First-principles data

FePO4·H2O in C2/c was studied in r2SCAN+U, where its elastic constant C44 equals 43.6 GPa, its elastic constant C55 equals 64.3 GPa, its elastic constant C66 equals 44.2 GPa, its elastic constant C15 equals -39.6 GPa, its elastic constant C25 equals -15.7 GPa and its elastic constant C35 equals -17.9 GPa. Within r2SCAN shifted to the HSE06 gap, the rhenium gallium silicide ReGaSi in P4/nmm, tetragonal is found to have a calculated absorption edge offset above Eg of 0.62 eV, a photon energy hν at the 10 per micron onset of direct absorption of 2.16 eV, a direct-transition absorption coefficient α(589 nm) of 7.6 per μm and an ideal solar conversion efficiency of a 0.5 micron thick PV cell without phonon-assisted absorption of 13.3 %. Within r2SCAN+SOC, the lithium yttrium rhenium nitride Li2YReN4 in C2, monoclinic is found to have an electronic band gap at the r2SCAN+SOC level of 2.62 eV. Within DFT (r2SCAN), RhY6P2Se3 in C2/m, monoclinic is found to have an elastic constant C44 of 71.0 GPa, an elastic constant C55 of 40.1 GPa, an elastic constant C66 of 41.0 GPa, an elastic constant C15 of 11.9 GPa, an elastic constant C25 of -5.8 GPa and an elastic constant C35 of -4.2 GPa. Within DFT (r2SCAN), MgCu2SiSe2S2 in C2, monoclinic is found to have a mean atoms-in-molecules (AIM) basin volume for Cu of 14.6 Å3, a mean atoms-in-molecules (AIM) basin volume for Mg of 6.7 Å3, a mean atoms-in-molecules (AIM) basin volume for Si of 7.5 Å3, a mean atoms-in-molecules (AIM) basin volume for Se of 31.4 Å3 and a mean atoms-in-molecules (AIM) basin volume for S of 27.6 Å3. Within r2SCAN+rVV10, the strontium aluminum iodide SrAlI in R3m, rhombohedral is found to have a DOS at EF with SOC of 0.15 per eV per atom. potassium hypophosphite (KH2PO2) in C2/c, monoclinic was studied in DFT (r2SCAN), where its me* equals 1.20 mₑ. CdF2·2H2O in C2/m, monoclinic was studied in r2SCAN+rVV10, where its principal EFG component Vzz at the Cd site equals 6.24 ×10²¹ V/m², its asymmetry parameter of the electric field gradient at Cd equals 0.95, its principal EFG component Vzz at the O site equals -14.9 ×10²¹ V/m², its asymmetry parameter of the electric field gradient at O equals 0.58, its modulus of the oxygen nuclear quadrupole coupling e²Qq/h equals 9.24 MHz and its position of the highest-frequency peak in the oxygen NQR spectrum equals 2.62 MHz. Within DFT (r2SCAN), Ni2Y2LaB2N3 in I4/mmm, tetragonal is found to have a principal EFG component Vzz at the La site of 10.2 ×10²¹ V/m², an asymmetry parameter of the electric field gradient at La of 0.00, a modulus of the lanthanum nuclear quadrupole coupling e²Qq/h of 50.7 MHz, a position of the highest-frequency peak in the lanthanum NQR spectrum of 10.9 MHz, a principal EFG component Vzz at the Y site of 0.20 ×10²¹ V/m² and an asymmetry parameter of the electric field gradient at Y of 0.00. Within hybrid DFT (HSE06), SrPbHf2O6 in Imm2 is found to have a calculated band gap Eg of 4.64 eV. Within DFT (r2SCAN), Sc3Pt4 in R-3 is found to have a volume of 17.4 Å3/atom. intermetallic Y3Mg3PdCu2 in P-62m, hexagonal was studied in DFT (r2SCAN), where its L* equals 85, its a* equals -6, its colour coordinate b* equals 18 and its C* value in CIELAB color space equals 19. the cesium americium fluoride Cs3AmF7 in Cm, monoclinic was studied in DFT (r2SCAN), where its E_hull equals 9 meV atom⁻¹, its atomisation energy per atom equals 4.24 eV per atom, its mass density equals 4.99 g/cm³ and its formation energy per atom including spin-orbit coupling equals -3.323 eV per atom. intermetallic V2RhPt5 in Pbam, orthorhombic was studied in DFT (r2SCAN), where its DOS at EF with SOC equals 0.94 per eV per atom and its spin-orbit-corrected cohesive energy E_coh equals 5.54 eV per atom. Within DFT (r2SCAN), the cesium rubidium lead fluoride CsRb2Pb2F7 in C2/m, monoclinic is found to have a formation enthalpy of -2.70 eV per atom. Within r2SCAN+rVV10 shifted to the HSE06 gap, Tl2Ge3Br8 in C2/m, monoclinic is found to have a photon energy hν at the 1 per micron onset of direct absorption of 3.10 eV, a calculated absorption edge offset above Eg of 0.21 eV, a photon energy hν at the 10 per micron onset of direct absorption of 3.55 eV, a direct-transition absorption coefficient α(589 nm) of 0.00 per μm and an ideal solar conversion efficiency of a 0.5 micron thick PV cell without phonon-assisted absorption of 3.5 %. pseudo-hollandite Cr5TlS8 was studied in r2SCAN shifted to the HSE06 gap, where its principal refractive index at 589 nm (26° from a) equals 3.32, its n (λ = 589 nm, E at 41° to c) equals 3.44 and its index of refraction along b at a wavelength of 589 nm equals 3.54. Within r2SCAN+rVV10, AgGa2Se4 in P-42m is found to have an elastic shear modulus of 13.7 GPa, a modulus of elasticity of 37.1 GPa, a lateral contraction ratio ν of 0.36, a mass density of 5.37 g/cm³, an inverse volume compressibility of 42.3 GPa and a universal anisotropy of 1.2. the cobalt scandium tin oxide CoSc2SnO6 in R3, rhombohedral was studied in hybrid DFT (HSE06), where its calculated min. direct gap equals 4.18 eV and its calculated band gap in the presence of spin-orbit coupling equals 4.15 eV. Within DFT (r2SCAN), the nickel platinum boride NiPt3B2 in C2/m, monoclinic (remark: metallic, and in good metals electrons carry most of the heat) is found to have a bulk/shear modulus ratio of 3.76, a speed of longitudinal sound waves of 4.68 km/s, a shear wave velocity of 2.07 km/s, a mean sound velocity vm of 2.34 km/s, a θ_Debye of 304 K and a glass limit of κ_lat of 0.93 W/(m·K). Within DFT (r2SCAN), Ca2Ni2In in Immm is found to have a DOS(EF) of 0.70 per eV per atom. Within DFT (r2SCAN), the potassium platinum fluoride K2PtF8 in C2/m, monoclinic is found to have an E(VB) − E(VB−1) in the spin channel of the valence-band maximum of 0.05 eV. Within DFT (r2SCAN), Zr10Ga3Bi3 in P-62m is found to have a principal EFG component Vzz at the Ga site of 6.05 ×10²¹ V/m², an asymmetry parameter of the electric field gradient at Ga of 0.77, a modulus of the gallium nuclear quadrupole coupling e²Qq/h of 25.0 MHz, a position of the highest-frequency peak in the gallium NQR spectrum of 13.7 MHz, a principal EFG component Vzz at the Bi site of 23.5 ×10²¹ V/m² and an asymmetry parameter of the electric field gradient at Bi of 0.94. TlGdSiS4 in P21 was studied in r2SCAN+rVV10, where its mean atoms-in-molecules (AIM) basin volume for Tl equals 30.5 Å3, its mean atoms-in-molecules (AIM) basin volume for Gd equals 16.7 Å3, its mean atoms-in-molecules (AIM) basin volume for Si equals 5.3 Å3 and its mean atoms-in-molecules (AIM) basin volume for S equals 29.6 Å3.